Simulation summary

reaction Rh(EtCp)(chd)* → Rh(cyclo[C(CHCH3)CHCHCHCH])(chd)* + H* on Rh(111), chd: 1,3-cyclohexadiene by harmonic transition-state theory on r2SCAN+rVV10//rev-vdW-DF2 (remark: the same calculation in rev-vdW-DF2 missed its lab check on barriers; an adsorbate's ring lies on the surface, and has nearly left its metal; the slab's lower magnetic state isn't used) => log10 of the backward rate constant in s⁻¹ (300 °C, per site at unit coverages) -9.6
the reaction Ru(acac)2(CO)2* + H* → Ru(acac)(CO)2* + Hacac* on Ru(0001), Hacac: acetylacetone (enol), acac: acetylacetonate by harmonic transition-state theory on r2SCAN+rVV10//rev-vdW-DF2 (remark: the same calculation in rev-vdW-DF2 missed its lab check on barriers; a ligand is bound by another atom than usual; a lower path, on which other bonds change too, may exist; an H atom lies under the surface at this top, so a lower path may exist; only an estimate, as no saddle converged) => log10 of the backward rate constant in s⁻¹ (300 °C, per site at unit coverages) -4.3